{"formula": "Mn5Si3-type Zr5Si3", "case": "Cd dopant on a Si site (Cd_Si), 1-in-12 replacement", "xc": "r2SCAN meta-GGA", "density of electronic states g(E) within roughly 0.4 eV on either side of the Fermi level [states/eV per atom]": 0.511}
{"formula": "CrSi", "sg": "P4/nmm", "xc": "vdW-DF3-opt1", "density of electronic states g(E) within roughly 0.4 eV on either side of the Fermi level [states/eV per atom]": 0.457}
{"formula": "C15 TiCo2", "case": "Ir dopant on a Co site (Ir_Co), 1-in-16 replacement", "xc": "r2SCAN meta-GGA", "density of electronic states g(E) within roughly 0.4 eV on either side of the Fermi level [states/eV per atom]": 1.324}
{"formula": "TaMo3Ge7Si", "sg": "Pm", "case": "neutral vacant Ge site (Va_Ge) (next to 5 Ge and 5 Mo), simulation box of 24 atoms", "xc": "r2SCAN meta-GGA", "density of electronic states g(E) within roughly 0.4 eV on either side of the Fermi level [states/eV per atom]": 0.442}
{"formula": "Mg3ZnAl3Ge2", "sg": "P31m", "case": "neutral Zn-on-Al antisite defect (Zn_Al), simulation box of 27 atoms", "xc": "HSE06 hybrid DFT", "density of electronic states g(E) within roughly 0.4 eV on either side of the Fermi level [states/eV per atom]": 0.226}
{"formula": "linzhiite (FeSi2)", "case": "Os dopant on a Fe site (Os_Fe), 1-in-8 replacement", "xc": "r2SCAN+rVV10", "density of electronic states g(E) within roughly 0.4 eV on either side of the Fermi level [states/eV per atom]": 0.380}
{"formula": "Sn2Cd6TeSSe6", "sg": "Amm2", "xc": "BEEF-vdW", "density of electronic states g(E) within roughly 0.4 eV on either side of the Fermi level [states/eV per atom]": 0.172, "energy of mixing ΔE_mix (reference states: SnCd3SSe3 and SnCd3TeSe3, both in space group I4mm) [meV atom⁻¹]": 0.571}
{"formula": "Fe3Pt2Pd2Ni3", "sg": "P4mm", "case": "Co dopant on a Ni site (Co_Ni) (next to 4 Fe, 4 Ni and 4 Pt), 16.7% Co doping", "xc": "DFT-LDA", "density of electronic states g(E) within roughly 0.4 eV on either side of the Fermi level [states/eV per atom]": 1.191, "electron spin polarization in an energy window around EF [%]": -37.75, "total spin moment ms of the cell [μB]": 23.79, "largest local spin magnetic moment μ_spin [μB]": 2.820}
{"formula": "CrRu2Zn", "sg": "P4/mmm", "case": "Mg dopant on a Zn site (Mg_Zn), 25% Mg doping", "xc": "AM05", "density of electronic states g(E) within roughly 0.4 eV on either side of the Fermi level [states/eV per atom]": 0.875}
{"formula": "Ca4Ag2ZnGa", "sg": "R-3m", "case": "Cd substituting for Ag, 1 in 8", "xc": "DFT (PBEsol)", "density of electronic states g(E) within roughly 0.4 eV on either side of the Fermi level [states/eV per atom]": 0.620}
{"formula": "Zr2Zn3In3", "sg": "Pmmm", "case": "Mo substituting for Zr, 1 in 8", "xc": "HISS", "density of electronic states g(E) within roughly 0.4 eV on either side of the Fermi level [states/eV per atom]": 0.224}
{"formula": "Hg2NbF6", "sg": "P-31m", "case": "neutral vacant Hg site (Va_Hg), simulation box of 27 atoms", "xc": "r2SCAN meta-GGA", "density of electronic states g(E) within roughly 0.4 eV on either side of the Fermi level [states/eV per atom]": 0.065}